Computed values

According to DFT-r2SCAN, V$_{\mathrm{Zr}}^{0}$ in Zr$_{3}$ZnN in Cmcm, No. 63 (at (0, 0.37, 0.05), Wyckoff 8f, μ_Zr at the Zr-rich limit) has an E$_{f}$ of 3.38 eV.
According to DFT-r2SCAN, ordered Ga$_{0.5}$Al$_{0.5}$BO$_{3}$(10$\bar{1}$4) in R$\bar{3}$, No. 148 (top layer 2 O, then GaAlB$_{2}$O$_{2}$) has a specific surface energy of 0.97 J/m^2.
According to DD-RSH-CAM, Br$_{\mathrm{Se}}$ in Ba$_{2}$B$_{4}$Se$_{13}$ in P2$_{1}$/c, No. 14 (Wyckoff 4e, x = 0.46, y = 0.23, z = 0.94) has a charge-state transition level (1+/0) referenced to the VBM of 1.15 eV, a charge-state transition level (1+/0) under the CBM of 1.56 eV, a charge-state transition level (0/1−) referenced to the VBM of 1.24 eV and a charge-state transition level (0/1−) under the CBM of 1.47 eV.
At the HSE06 on a learned potential's paths level, Cu vacancy (V$_{\mathrm{Cu}}$) diffusion in ordered Cu$_{2}$Cd$_{0.5}$Zn$_{0.5}$SnS$_{4}$ in P$\bar{4}$2m, No. 111 (ion charge: 1, path: the easiest) shows a migration energy ΔE$_{m}$ of 1.06 eV.